Calculated properties

## Al3PAs2 [Cmc21], +3% uniaxial strain along [010]
PBEsol+D3 results
effective mass of electrons: 0.31 mₑ

## CdS$_2$Zn [No. 156], (10$\bar{1}$0)-plane biaxial strain: +3%, cell clamped out of plane
vdW-DF-C09 results
effective mass of electrons: 0.13 mₑ

## ReO3-type O$_3$W, (001)-plane biaxial strain: +1%, cell clamped out of plane
r2SCAN results
remark: doubtful
effective mass of electrons: 0.27 mₑ
experimental value: unstrained O3W (P21/c): electron mass = 0.9 m_e (298 K, approximate value)

## CdZn3Te4 [Cm], -2.25% biaxial strain in the (001) plane
GLLB-SC results
effective mass of electrons: 0.11 mₑ

## K$_2$O$_6$SbTa [No. 123], +2% uniaxial deformation along [110]
PBEsol results
effective mass of electrons: 0.22 mₑ

## CsNaNb2O6 [P4/mmm]
PBEsol results
effective mass of electrons: 0.38 mₑ

## Mo2SSe3 [P-3m1]
rVV10 results
effective mass of electrons: 0.68 mₑ

## InN$_6$Sc$_2$Y$_3$ [No. 8], -0.75% equibiaxial strain in (010)
PBEsol results
effective mass of electrons: 0.32 mₑ